{"formula": "CdCoO2", "sg": "Pmc21", "xc": "PET-OMat-S (machine-learned potential)", "modulus of rigidity (Hill average) [GPa]": 25.16, "Hill-averaged Young's modulus [GPa]": 69.97}